[r2SCAN+U] triclinic Al2Ca7Mn6O20Sr [#1]: effective density of valence states at 300 K = 8.8e+19 per cm³, distance to the next valence band of its spin = 0.01 eV, distance to the valence top of the other spin = 0.03 eV